Computed values

At the level of a mean-field microkinetic model on rev-vdW-DF2 (worse than guessing on published processes), Mo deposition on the (110) face of Mo via thermal ALD half-cycles of Mo(acac)3 and H2O (doses: 10 Pa for 2 s then 100 Pa for 10 s, with 5 s purges, acac: acetylacetonate) (remark: this model missed its lab check; the precursor already loosens a ligand as it lands; the model has no sink for the precursor's carbon, so any that stays limits growth; saturation is unsure, as dense layers rebuild the surface; self-limited growth, with solid Mo2C favoured) shows a net Mo atom uptake per ALD cycle at 400 °C of 0.70 atoms/nm². According to a mean-field microkinetic model on optB88-vdW//rev-vdW-DF2 (worse than guessing on published processes), the thermal ALD process for Mo5Si3 with Mo(C6H6)2 as the first precursor and SiH2Cl2 as the second reactant on Si-terminated Mo5Si3(110) (doses: 10 Pa for 2 s then 100 Pa for 10 s, with 5 s purges) (remark: this model missed its lab check; the model has no sink for the precursor's carbon, so any that stays limits growth; some by-products' volatility is assumed; no growth of Mo5Si3, with solid SiC favoured; that may be false, as this functional puts deposition too far uphill) has a net Mo atom uptake per ALD cycle at 400 °C of 0.019 atoms/nm² and a net Si atom uptake per ALD cycle at 400 °C of 0.037 atoms/nm². According to a mean-field microkinetic model on rev-vdW-DF2 (worse than guessing on published processes), thermal ALD MoSi2 grown on Si-terminated (10-11) hexagonal MoSi2 with MoF5, SiHCl3 and H2 dosed in that order (doses: 10 Pa for 2 s then 100 Pa for 10 s then 100 Pa for 10 s, with 5 s purges) (remark: this model missed its lab check; saturation is unsure, as dense layers rebuild the surface; no growth of MoSi2; that may be false, as this functional puts deposition too far uphill) has a net Mo atom uptake per ALD cycle at 200 °C of 0.00 atoms/nm² and a net Si atom uptake per ALD cycle at 200 °C of 0.00 atoms/nm². At the level of a mean-field microkinetic model on r2SCAN+rVV10//rev-vdW-DF2 (worse than guessing on published processes), MoO2Cl2/NH3 thermal ALD of Mo2N on Mo/N-terminated β-Mo2N(001) (doses: 10 Pa for 2 s then 100 Pa for 10 s, with 5 s purges) (remark: this model missed its lab check; the model lacks some of a nitride's states, so a lack of growth may be false; saturation is unsure, as dense layers rebuild the surface; no growth of Mo2N; that may be false, as this functional puts deposition too far uphill) shows a net Mo atom uptake per ALD cycle at 100 °C of 0.00 atoms/nm², a net N atom uptake per ALD cycle at 100 °C of 0.00 atoms/nm², a net Mo atom uptake per ALD cycle at 200 °C of 0.00 atoms/nm², a net N atom uptake per ALD cycle at 200 °C of 0.00 atoms/nm², a net Mo atom uptake per ALD cycle at 300 °C of 0.0090 atoms/nm² and a net N atom uptake per ALD cycle at 300 °C of 0.0090 atoms/nm².